Calculated properties

HSE06 predicts that the Bi₃InSn₂Se₈ (100) surface (C2/m) (outermost layer Sn, subsurface 2 Se, from the bulk band edges) has an E_vac − E_VBM of 4.74 eV.
r²SCAN predicts that the (110) surface of K2CuF4 (Cmce) (ending in F over KF) has a magnetic moment within the atomic spheres of the uppermost Cu atoms of 0.75 μ_B.
r²SCAN gives the Ba₂Sn (101) surface (Pnma) (outermost layer BaSn, subsurface Ba) an E_surf of 0.57 J m-2.
DD-RSH-CAM predicts that a substitutional Si impurity at the Ga site in BaInGaF₆ (P3m1) has a (1−/1+) thermodynamic transition level above the valence band edge of 4.98 eV and a (1−/1+) thermodynamic transition level below the conduction band edge of 1.37 eV.